| formula | case | functional | remark | electron barrier (interface that the polarization points away from) [eV] | electron barrier (interface that the polarization points toward) [eV] | hole barrier (interface that the polarization points away from) [eV] | hole barrier (interface that the polarization points toward) [eV] |
|---|---|---|---|---|---|---|---|
| ferroelectric Pca2_1 Hf0.5Zr0.5O2(001) film sandwiched between W(110) electrodes under short-circuit conditions | 8 cation planes thick, ordered alloy, bcc W strained to fit the film, single domain, polarization counted from cubic fluorite, with Sn in place of all the outermost cations at its top interface, polarized away from the top interface | RPBE on r2SCAN+rVV10 geometries | the same calculation in HSE06 missed its lab check; an interface reacted | 2.12 | 1.89 | 2.04 | 2.27 |
| a shorted capacitor of polar (Pca21) ZrO2 (001) between Mo(110) electrodes | 8 cation planes thick, bcc Mo strained to fit the film, abrupt single-domain model, polarization counted from cubic fluorite, with 1 O removed for each outermost cation at its top interface, polarized toward the top interface | RPBE on r2SCAN+rVV10 geometries | the same calculation in HSE06 missed its lab check | 1.13 | 0.37 | 2.82 | 3.58 |
| tetragonal (P4mm) PbTiO3(001) sandwiched between short-circuited Fe(001) electrodes | 17 cation layers, TiO2-terminated, bcc Fe strained to match the film, abrupt interfaces, single domain | RPBE on r2SCAN+rVV10 geometries | the same calculation in HSE06 missed its lab check; carriers spilled into the film in r2SCAN+rVV10, so barriers and fields reflect a pinned band edge, not the interface; electrons in the film probably pin an interface's barrier | 0.19 | -0.29 | 1.56 | 2.03 |
| short-circuited Pt(111)/wurtzite AlN(0001)/Pt(111) capacitor | 8 cation planes thick, fcc Pt strained to fit the film, single domain, with 1/3 O added for each outermost cation at its top interface, polarized toward the top interface | TASK on r2SCAN+rVV10 geometries | the same calculation in HSE06 missed its lab check; an electrode reconstructed; an interface reacted | 4.35 | 2.89 | 1.62 | 3.08 |
| ferroelectric Pca2_1 ZrO2(111) film sandwiched between Ru(0001) electrodes under short-circuit conditions | 6 cation planes thick, hcp Ru strained to fit the film, abrupt single-domain model, polarization counted from cubic fluorite, with 1/2 H added for each outermost cation at its top interface, polarized toward the top interface | PBEsol on r2SCAN+rVV10 geometries | the same calculation in HSE06 missed its lab check | 1.38 | 1.46 | 2.45 | 2.37 |
| a shorted capacitor of polar (Pca21) Hf0.5Zr0.5O2 (001) between Ti-ended TiN(111) electrodes | 8 cation planes thick, ordered alloy, rock-salt TiN strained to fit the film, abrupt single-domain model, polarization counted from cubic fluorite, with Ta in place of all the outermost cations and 1/2 O added for each outermost cation at its top interface, polarized away from the top interface | r2SCAN+rVV10 | the same calculation in HSE06 missed its lab check; the film became distorted at an interface | 1.31 | 0.37 | 3.27 | 4.21 |
| a shorted capacitor of polar (Pca21) Hf0.5Zr0.5O2 (111) between Ir(111) electrodes | 6 cation planes thick, ordered alloy, fcc Ir strained to fit the film, abrupt single-domain model, polarization counted from cubic fluorite, with 1/2 O added for each outermost cation at its top interface, polarized toward the top interface | r2SCAN+rVV10 | the same calculation in HSE06 missed its lab check | 2.20 | 2.64 | 2.41 | 1.97 |
| ferroelectric Pca2_1 ZrO2(001) film sandwiched between W(110) electrodes under short-circuit conditions | 8 cation planes thick, bcc W strained to fit the film, abrupt single-domain model, polarization counted from cubic fluorite, with 1/2 O added and 1/2 H added for each outermost cation at its top interface, polarized toward the top interface | LDA on r2SCAN+rVV10 geometries | the same calculation in HSE06 missed its lab check | 1.26 | 1.08 | 2.57 | 2.75 |
| (0001)-oriented wurtzite Al0.86Sc0.14N between short-circuited (110)-oriented MoSi2 electrodes | 8 cation planes thick, ordered alloy with zigzag chains of the rarer cation, tetragonal MoSi2 strained to fit the film, abrupt single-domain model | HSE06 band edges on the r2SCAN+rVV10 line-up | this method missed its lab check; the electrode is strained by up to 7.5%; an electrode reconstructed | 2.13 | 2.39 | 2.80 | 2.54 |
| ferroelectric Pca2_1 Hf0.5Zr0.5O2(001) film sandwiched between Mo(110) electrodes under short-circuit conditions | 8 cation planes thick, ordered alloy, bcc Mo strained to fit the film, abrupt single-domain model, polarization counted from cubic fluorite, with Zr in place of all the outermost cations at its top interface, polarized toward the top interface | r2SCAN+rVV10 | the same calculation in HSE06 missed its lab check | 1.67 | 2.17 | 2.95 | 2.45 |
| (0001)-oriented wurtzite Al0.86B0.14N between short-circuited (110)-oriented WSi2 electrodes | 8 cation planes thick, ordered alloy with zigzag chains of the rarer cation, tetragonal WSi2 strained to fit the film, single domain | r2SCAN+rVV10 | the same calculation in HSE06 missed its lab check; an interface reacted | 3.06 | 2.55 | 2.01 | 2.52 |
| a shorted capacitor of wurtzite Al0.67Sc0.33N (0001) on Pt(111) and under W(110) | 8 cation planes thick, ordered alloy with zigzag chains of the rarer cation, fcc Pt and bcc W strained to fit the film, abrupt single-domain model, polarized away from the top interface | PBEsol with a finer k-mesh on r2SCAN+rVV10 geometries | the same calculation in HSE06 missed its lab check; an electrode reconstructed | 0.79 | 1.88 | 2.13 | 1.03 |